crystal; space group; functional; Reuss-averaged bulk modulus BR at 300 K (r2SCAN+vdW) [GPa]
CuKTe; P6_3/mmc, hexagonal; r²SCAN+rVV10, Reuss's bound at 300 K; 28.3
NaAgTe; P4/nmm; r²SCAN+rVV10, Reuss's bound at 300 K; 30.2